Computed values

Formula & System & Functional & Remark & E(lowest split CBM level, doped) − E_CBM(undoped) [eV] & Spectral weight of the lowest sublevel of the split CBM [%] & Doping-induced shift of the second-lowest level of the split conduction band edge [eV] & Spectral weight of the second-lowest sublevel of the split CBM [%] \\
\hline
Ge (Fd-3m) doped with 0.781 at.% substitutional Be (3.4×10²⁰ cm⁻³) & periodic neutral impurities, r2SCAN lattice of the undoped host, spin-orbit coupling neglected, conduction band minimum taken at the L point & TASK on r²SCAN geometries & not checked against measurements & 0.036 & 74 & 0.098 & 20 \\